Within r2SCAN, GaAlO3 (space group R32) is found to have a Frohlich mass (hole) of 3.1 m_e and a Frohlich mass (electron) of 0.34 m_e. Within r2SCAN, wurtz-kesterite Cu2ZnSiS4 is found to have a Frohlich mass (hole) of 1.5 m_e and a Frohlich mass (electron) of 0.24 m_e. rock-salt PbSe (space group Fm-3m) was studied in r2SCAN, where its Frohlich mass (hole) equals 0.13 m_e and its Frohlich mass (electron) equals 0.15 m_e. Within r2SCAN, 2H-GaAs is found to have a Frohlich mass (hole) of 0.39 m_e and a Frohlich mass (electron) of 0.054 m_e. Within r2SCAN, YCuOSe (space group P4/nmm) is found to have a Frohlich mass (hole) of 1.1 m_e and a Frohlich mass (electron) of 0.28 m_e. Within r2SCAN, θ-Al2O3 (space group C2/m) is found to have a Frohlich mass (hole) of 3.6 m_e and a Frohlich mass (electron) of 0.40 m_e. Rb2CaH4 (space group I4/mmm) was studied in r2SCAN, where its Frohlich mass (hole) equals 2.7 m_e and its Frohlich mass (electron) equals 1.1 m_e. Within r2SCAN, RbBC4N4 (space group I4_1/a) (remark: The slope is steeper than 3 meV/K, far beyond any that we have tested, so it's doubtful) is found to have a Frohlich mass (hole) of 7.3 m_e and a Frohlich mass (electron) of 9.9 m_e. ottemannite Sn2S3 was studied in r2SCAN, where its Frohlich mass (hole) equals 0.84 m_e and its Frohlich mass (electron) equals 0.96 m_e. AuGeAs (space group C2) was studied in r2SCAN, where its Frohlich mass (hole) equals 0.29 m_e and its Frohlich mass (electron) equals 0.16 m_e. Within r2SCAN, ZrSiO4 (space group I4_1/amd) is found to have a Frohlich mass (hole) of 2.9 m_e and a Frohlich mass (electron) of 4.1 m_e. Within r2SCAN, beta-MgMoO4 is found to have a Frohlich mass (hole) of 3.8 m_e and a Frohlich mass (electron) of 4.0 m_e. Within r2SCAN, β-Ga2O3 is found to have a Frohlich mass (hole) of 3.9 m_e and a Frohlich mass (electron) of 0.26 m_e. Al5P3Se3 (space group Pmm2) was studied in r2SCAN, where its Frohlich mass (hole) equals 1.6 m_e and its Frohlich mass (electron) equals 0.39 m_e. Mg2GaO2(BO3) (space group Pbam) was studied in r2SCAN, where its Frohlich mass (hole) equals 5.6 m_e and its Frohlich mass (electron) equals 0.40 m_e. thortveitite-type In2Si2O7 was studied in r2SCAN, where its Frohlich mass (hole) equals 5.8 m_e and its Frohlich mass (electron) equals 0.38 m_e. Ca2Ta2O7 (space group Fd-3m) was studied in r2SCAN, where its Frohlich mass (hole) equals 2.3 m_e and its Frohlich mass (electron) equals 0.79 m_e.